1. SrBiO$_4$B (space group P2$_1$/c): DFT-r2SCAN bulk-to-shear modulus ratio 2.39, longitudinal wave velocity 4.64 km/s, transverse acoustic velocity 2.41 km/s, average acoustic velocity 2.69 km/s, Debye temperature θ$_D$ 330 K, glass limit of κ$_{lat}$ 0.89 W m⁻¹ K⁻¹
2. ZnPtRuTi (space group F-43m): DFT-r2SCAN (remark: metallic, and in good metals electrons carry most of the heat) bulk-to-shear modulus ratio 2.18, longitudinal wave velocity 5.45 km/s, transverse acoustic velocity 2.91 km/s, average acoustic velocity 3.25 km/s, Debye temperature θ$_D$ 400 K, glass limit of κ$_{lat}$ 1.1 W m⁻¹ K⁻¹
3. Rh$_5$Mn$_4$Mg (space group P4/mmm): DFT-r2SCAN (remark: metallic, and in good metals electrons carry most of the heat) bulk-to-shear modulus ratio 1.99, longitudinal wave velocity 5.58 km/s, transverse acoustic velocity 3.06 km/s, average acoustic velocity 3.41 km/s, Debye temperature θ$_D$ 421 K, glass limit of κ$_{lat}$ 1.1 W m⁻¹ K⁻¹
4. Zr4PdAl (space group I422): DFT-r2SCAN (remark: metallic, and in good metals electrons carry most of the heat) bulk-to-shear modulus ratio 6.47, longitudinal wave velocity 4.56 km/s, transverse acoustic velocity 1.63 km/s, average acoustic velocity 1.86 km/s, Debye temperature θ$_D$ 202 K, glass limit of κ$_{lat}$ 0.58 W m⁻¹ K⁻¹
5. MnMgSi$_2$O$_6$ (space group C2/c): r²SCAN+U bulk-to-shear modulus ratio 2.01, longitudinal wave velocity 7.22 km/s, transverse acoustic velocity 3.95 km/s, average acoustic velocity 4.40 km/s, Debye temperature θ$_D$ 582 K, glass limit of κ$_{lat}$ 1.7 W m⁻¹ K⁻¹
6. ilmenite-type MgGeO$_3$: DFT-r2SCAN bulk-to-shear modulus ratio 1.75, longitudinal wave velocity 8.18 km/s, transverse acoustic velocity 4.66 km/s, average acoustic velocity 5.18 km/s, Debye temperature θ$_D$ 723 K, glass limit of κ$_{lat}$ 2.1 W m⁻¹ K⁻¹ [measured: longitudinal speed of sound = 7.97 km/s (ilmenite structure, polycrystal), transverse speed of sound = 4.21 km/s (ilmenite structure, polycrystal)]
7. CuCrSrAs$_2$ (space group I-4m2): DFT-r2SCAN (remark: metallic, and in good metals electrons carry most of the heat) bulk-to-shear modulus ratio 2.39, longitudinal wave velocity 4.10 km/s, transverse acoustic velocity 2.13 km/s, average acoustic velocity 2.38 km/s, Debye temperature θ$_D$ 259 K, glass limit of κ$_{lat}$ 0.62 W m⁻¹ K⁻¹
8. SnY$_4$N$_3$ (space group P6$_3$/mmc): DFT-r2SCAN (remark: metallic, and in good metals electrons carry most of the heat) bulk-to-shear modulus ratio 1.47, longitudinal wave velocity 6.29 km/s, transverse acoustic velocity 3.76 km/s, average acoustic velocity 4.16 km/s, Debye temperature θ$_D$ 476 K, glass limit of κ$_{lat}$ 1.1 W m⁻¹ K⁻¹
9. MnSi (space group P2$_1$/c): DFT-r2SCAN (remark: metallic, and in good metals electrons carry most of the heat) bulk-to-shear modulus ratio 2.09, longitudinal wave velocity 7.15 km/s, transverse acoustic velocity 3.86 km/s, average acoustic velocity 4.31 km/s, Debye temperature θ$_D$ 565 K, glass limit of κ$_{lat}$ 1.6 W m⁻¹ K⁻¹ [measured: MnSi (phase not stated): Debye temperature = 660 K (from elastic constants, calculated from measured elastic constants)]
10. FeAs$_2$O$_6$ (space group C2/m): r²SCAN+U bulk-to-shear modulus ratio 2.15, longitudinal wave velocity 6.94 km/s, transverse acoustic velocity 3.72 km/s, average acoustic velocity 4.15 km/s, Debye temperature θ$_D$ 570 K, glass limit of κ$_{lat}$ 1.7 W m⁻¹ K⁻¹
11. Ba4RhSe (space group C2/m): r²SCAN+rVV10 (remark: metallic, and in good metals electrons carry most of the heat) bulk-to-shear modulus ratio 2.12, longitudinal wave velocity 2.19 km/s, transverse acoustic velocity 1.18 km/s, average acoustic velocity 1.32 km/s, Debye temperature θ$_D$ 110 K, glass limit of κ$_{lat}$ 0.20 W m⁻¹ K⁻¹
12. CuBiSr$_2$O$_6$ (space group C2/m): DFT-r2SCAN bulk-to-shear modulus ratio 3.50, longitudinal wave velocity 4.73 km/s, transverse acoustic velocity 2.15 km/s, average acoustic velocity 2.42 km/s, Debye temperature θ$_D$ 298 K, glass limit of κ$_{lat}$ 0.86 W m⁻¹ K⁻¹
13. HfFe5B2 (space group Immm): DFT-r2SCAN (remark: metallic, and in good metals electrons carry most of the heat) bulk-to-shear modulus ratio 1.76, longitudinal wave velocity 6.36 km/s, transverse acoustic velocity 3.61 km/s, average acoustic velocity 4.01 km/s, Debye temperature θ$_D$ 537 K, glass limit of κ$_{lat}$ 1.5 W m⁻¹ K⁻¹
14. Y$_3$La$_5$ (space group Cmmm): DFT-r2SCAN (remark: metallic, and in good metals electrons carry most of the heat) bulk-to-shear modulus ratio 1.77, longitudinal wave velocity 3.04 km/s, transverse acoustic velocity 1.73 km/s, average acoustic velocity 1.92 km/s, Debye temperature θ$_D$ 174 K, glass limit of κ$_{lat}$ 0.33 W m⁻¹ K⁻¹
15. In$_4$Cu$_3$Ca$_8$N$_5$ (space group Immm): DFT-r2SCAN (remark: metallic, and in good metals electrons carry most of the heat) bulk-to-shear modulus ratio 1.74, longitudinal wave velocity 5.09 km/s, transverse acoustic velocity 2.91 km/s, average acoustic velocity 3.23 km/s, Debye temperature θ$_D$ 357 K, glass limit of κ$_{lat}$ 0.84 W m⁻¹ K⁻¹
16. Bi$_7$Cs$_3$Se$_{12}$ (space group Cm): r²SCAN+rVV10 bulk-to-shear modulus ratio 1.78, longitudinal wave velocity 2.93 km/s, transverse acoustic velocity 1.66 km/s, average acoustic velocity 1.85 km/s, Debye temperature θ$_D$ 172 K, glass limit of κ$_{lat}$ 0.34 W m⁻¹ K⁻¹
17. Cu$_6$LaP$_2$ (space group P4/mmm): DFT-r2SCAN (remark: metallic, and in good metals electrons carry most of the heat) bulk-to-shear modulus ratio 2.66, longitudinal wave velocity 4.82 km/s, transverse acoustic velocity 2.41 km/s, average acoustic velocity 2.71 km/s, Debye temperature θ$_D$ 329 K, glass limit of κ$_{lat}$ 0.90 W m⁻¹ K⁻¹
18. Ga$_2$ZrSc$_2$ (space group P4/mbm): DFT-r2SCAN (remark: metallic, and in good metals electrons carry most of the heat) bulk-to-shear modulus ratio 1.65, longitudinal wave velocity 5.53 km/s, transverse acoustic velocity 3.20 km/s, average acoustic velocity 3.55 km/s, Debye temperature θ$_D$ 388 K, glass limit of κ$_{lat}$ 0.89 W m⁻¹ K⁻¹
19. GaIn$_8$Mg$_2$ (space group P4/mmm): DFT-r2SCAN (remark: metallic, and in good metals electrons carry most of the heat) bulk-to-shear modulus ratio 7.24, longitudinal wave velocity 2.88 km/s, transverse acoustic velocity 0.98 km/s, average acoustic velocity 1.12 km/s, Debye temperature θ$_D$ 114 K, glass limit of κ$_{lat}$ 0.32 W m⁻¹ K⁻¹
20. Mo$_2$ScO$_6$ (space group P2$_1$): r²SCAN+U bulk-to-shear modulus ratio 2.25, longitudinal wave velocity 8.06 km/s, transverse acoustic velocity 4.26 km/s, average acoustic velocity 4.76 km/s, Debye temperature θ$_D$ 625 K, glass limit of κ$_{lat}$ 1.8 W m⁻¹ K⁻¹
21. Pd3Zn7 (space group C2/m): DFT-r2SCAN (remark: metallic, and in good metals electrons carry most of the heat) bulk-to-shear modulus ratio 3.58, longitudinal wave velocity 4.45 km/s, transverse acoustic velocity 2.01 km/s, average acoustic velocity 2.27 km/s, Debye temperature θ$_D$ 280 K, glass limit of κ$_{lat}$ 0.81 W m⁻¹ K⁻¹
22. ZnCeB$_5$O$_{10}$ (space group P2$_1$/c): r²SCAN+U bulk-to-shear modulus ratio 2.16, longitudinal wave velocity 7.68 km/s, transverse acoustic velocity 4.11 km/s, average acoustic velocity 4.59 km/s, Debye temperature θ$_D$ 650 K, glass limit of κ$_{lat}$ 2.0 W m⁻¹ K⁻¹
23. Fe$_2$MgBa$_3$O$_9$ (space group P-3m1): r²SCAN+U bulk-to-shear modulus ratio 1.61, longitudinal wave velocity 6.03 km/s, transverse acoustic velocity 3.52 km/s, average acoustic velocity 3.90 km/s, Debye temperature θ$_D$ 500 K, glass limit of κ$_{lat}$ 1.3 W m⁻¹ K⁻¹
24. Al$_3$ScC$_3$ (space group P6$_3$/mmc): DFT-r2SCAN bulk-to-shear modulus ratio 1.18, longitudinal wave velocity 10.7 km/s, transverse acoustic velocity 6.74 km/s, average acoustic velocity 7.41 km/s, Debye temperature θ$_D$ 975 K, glass limit of κ$_{lat}$ 2.6 W m⁻¹ K⁻¹
25. Al$_4$CoFe$_3$ (space group P4/mmm): DFT-r2SCAN (remark: metallic, and in good metals electrons carry most of the heat) bulk-to-shear modulus ratio 1.47, longitudinal wave velocity 7.00 km/s, transverse acoustic velocity 4.18 km/s, average acoustic velocity 4.63 km/s, Debye temperature θ$_D$ 597 K, glass limit of κ$_{lat}$ 1.6 W m⁻¹ K⁻¹
26. Sr2Fe(CN)2 (space group Ibam): DFT-r2SCAN bulk-to-shear modulus ratio 2.15, longitudinal wave velocity 5.99 km/s, transverse acoustic velocity 3.21 km/s, average acoustic velocity 3.58 km/s, Debye temperature θ$_D$ 440 K, glass limit of κ$_{lat}$ 1.2 W m⁻¹ K⁻¹
27. Al$_5$Pd$_2$Ba (space group Immm): DFT-r2SCAN (remark: metallic, and in good metals electrons carry most of the heat) bulk-to-shear modulus ratio 1.52, longitudinal wave velocity 5.18 km/s, transverse acoustic velocity 3.07 km/s, average acoustic velocity 3.40 km/s, Debye temperature θ$_D$ 374 K, glass limit of κ$_{lat}$ 0.86 W m⁻¹ K⁻¹
28. RuYB$_4$ (space group Pbam): DFT-r2SCAN (remark: metallic, and in good metals electrons carry most of the heat) bulk-to-shear modulus ratio 1.22, longitudinal wave velocity 8.72 km/s, transverse acoustic velocity 5.46 km/s, average acoustic velocity 6.02 km/s, Debye temperature θ$_D$ 828 K, glass limit of κ$_{lat}$ 2.3 W m⁻¹ K⁻¹
29. AuIrHf$_4$ (space group P4/mmm): DFT-r2SCAN (remark: metallic, and in good metals electrons carry most of the heat) bulk-to-shear modulus ratio 2.48, longitudinal wave velocity 3.93 km/s, transverse acoustic velocity 2.01 km/s, average acoustic velocity 2.25 km/s, Debye temperature θ$_D$ 249 K, glass limit of κ$_{lat}$ 0.61 W m⁻¹ K⁻¹
30. Ir$_2$LaSi$_2$N (space group I4/mmm): DFT-r2SCAN (remark: metallic, and in good metals electrons carry most of the heat) bulk-to-shear modulus ratio 2.04, longitudinal wave velocity 5.70 km/s, transverse acoustic velocity 3.10 km/s, average acoustic velocity 3.46 km/s, Debye temperature θ$_D$ 409 K, glass limit of κ$_{lat}$ 1.0 W m⁻¹ K⁻¹
31. Ba8Ca3 (space group C2/m): DFT-r2SCAN (remark: metallic, and in good metals electrons carry most of the heat) bulk-to-shear modulus ratio 1.64, longitudinal wave velocity 2.35 km/s, transverse acoustic velocity 1.36 km/s, average acoustic velocity 1.51 km/s, Debye temperature θ$_D$ 116 K, glass limit of κ$_{lat}$ 0.19 W m⁻¹ K⁻¹
32. Co$_2$ScGeC (space group Cmcm): DFT-r2SCAN (remark: metallic, and in good metals electrons carry most of the heat) bulk-to-shear modulus ratio 2.39, longitudinal wave velocity 6.53 km/s, transverse acoustic velocity 3.38 km/s, average acoustic velocity 3.79 km/s, Debye temperature θ$_D$ 486 K, glass limit of κ$_{lat}$ 1.4 W m⁻¹ K⁻¹